rhombohedral Co$_2$O$_6$SnTi (No. 146) / r²SCAN+rVV10 (remark: doubtful: it includes the strain energy of another functional's geometry) / alloy formation enthalpy from the R$\bar{3}$ parent compounds CoTiO$_3$ and CoSnO$_3$: 25.94 meV atom⁻¹